Within r2SCAN, ScNi4Cd [No. 216] is found to have a N(E) within ~0.2 eV of EF of 0.648 states/eV per atom, a Drude ħω_p (rms average over x, y and z) of 3.844 eV and a ρ × λ (directional average) of 12.20 10⁻¹⁶ Ω m².